HfS2 (Fd-3m), interstitial S, in the growth that favours it most
functional: r2SCAN with HSE06 band edges
remark: further charges may be stable
E_form (EF at midgap): 1.11 eV

(010) α-arsenic(III) selenide surface, Se-terminated, with Se and As beneath, from the bulk band edges
functional: r2SCAN+rVV10
IP: 5.46 eV